Calculated properties

According to hybrid DFT (HSE06), an O_Si center in diamond cubic Si has a distance from the O atom to its nearest neighbour, Si (charge 0) of 1.72 Å, a displacement of the O atom from the lattice site (charge 0) of 0.85 Å, a distance from the O atom to its nearest neighbour, Si (charge -1) of 1.68 Å and a displacement of the O atom from the lattice site (charge -1) of 1.21 Å.
According to RPBE//r²SCAN+rVV10, the reaction O-AlMe(OiPr)* + O3 → O-Al(OiPr)(CH2-OOOH)* (oxidant's insertion; following O-H* + AlMe2(OiPr) → O-AlMe(OiPr)* + CH4; the grafted Al is bonded to one O and one OH of the surface) on hydroxylated α-cristobalite SiO2(101) with 4.9 single silanols per nm² (A = 1.63 nm² per surface cell) (remark: not checked against measurements; one determinant describes ozone poorly) has an activation barrier (from the adsorbed state) of 0.68 eV, a transition-state energy (relative to the separated reactants) of 0.76 eV, a reverse barrier of 1.77 eV and an overall barrier (largest rise from any state to a later one) of 0.76 eV.
At the ωB97M-V//ωB97X-D3(BJ) level, the reactant complex of the gas-phase abstraction Ta(CH3)3Cl2 + H → Ta(CH3)3Cl + HCl (doublet) (remark: not checked against measurements; strong spin-orbit coupling is left out) shows an enthalpy at 298 K relative to the separated reactants of 3.5 kJ/mol.
According to rev-vdW-DF2, cyclo[C(CC)CCCCHCH] adsorbed on Ru(10-11) has a shortest bond from adsorbate C to surface Ru of 1.97 Å and a longest C-C bond length within the adsorbate of 1.49 Å.
According to DFT (r2SCAN), interstitial Co in TiC in Fm-3m has a Bader charge of Co of 0.26 e, a magnetic moment of Co of 1.20 μB, a relaxation volume of 17.1 Å³, a shortest Co-C distance of 1.91 Å and a shortest Co-Ti distance of 2.18 Å.
At the DFT-PBEsol level, Pt7Cu in #225 (at the r2SCAN equilibrium geometry) shows a mean Fermi velocity of 5.28 ×10⁵ m/s.
At the B2GP-PLYP-D3(BJ)//ωB97X-D3(BJ) level, gaseous Mo(NtBu)(OH) (name: (tert-butylimido)(hydroxo)molybdenum) (remark: not checked against measurements; spin-contaminated) shows a vertical ionization energy of 7.57 eV, an adiabatic ionization energy of 6.99 eV, a vertical electron affinity of 0.80 eV, an adiabatic electron affinity of 0.89 eV and an anion vertical detachment energy of 0.90 eV.
At the hybrid DFT (HSE06) level, O on N's site next to a vacancy of N in beta-Si3N4 in P63/m (charge +1, spin 1/2, on the N site with 3 Si at a mean 1.73 Å and the N site with 3 Si at a mean 1.74 Å, about Cs symmetry, nucleus: Si with 3 N at 1.71 Å, 2.51 Å from the atom with the most spin) (remark: this charge is never the stable one) shows a net spin on the atom (in its Voronoi cell) of 0.221 electrons, a net s spin on the atom (in its PAW sphere) of 0.030 electrons, a net p spin on the atom (in its PAW sphere) of 0.074 electrons and a net d spin on the atom (in its PAW sphere) of 0.016 electrons.
According to r²SCAN+rVV10, polar orthorhombic (Pca21) Hf0.5Zr0.5O2 with Pb on 3.12% of the cation sites and compensating vacancies on 1.56% of the O sites (stress-free, one quasi-random Zr16Hf15PbO63 cell, uniform polarization reversal through the tetragonal structure) has a mean travel of the anions relative to the cations of 0.523 Å and an effective charge of an anion over its travel of -1.98 e.
At the CCSD(T)//ωB97X-D3(BJ) level, gaseous SiH2(NEt2) (name: (diethylamido)dihydridosilicon) (remark: not checked against measurements) shows a vertical ionization energy of 6.78 eV, an adiabatic ionization energy of 6.08 eV, a vertical electron affinity of 0.37 eV, an adiabatic electron affinity of 1.14 eV and an anion vertical detachment energy of 1.94 eV.
According to r²SCAN-D4//ωB97X-D3(BJ), the gas-phase dissociative ionization e⁻ + InH(OiPr) → InH⁺ + OiPr + 2 e⁻ (remark: not checked against measurements) has a thermochemical threshold energy at 0 K of 9.86 eV.
According to PBEsol ΔSCF on r²SCAN+rVV10 geometries, a C atom (bonded to 3 H and Al; one of 2 alike) of intact adsorbed AlMe2(OiPr) on pristine TiN (100) facet (at a coverage of 0.86/nm²) (remark: its lab check passed, but had no case like this; the hole is probably overscreened in this small cell) has a core-level C 1s binding energy (from the Fermi level, calibrated to one measured line) of 284.54 eV.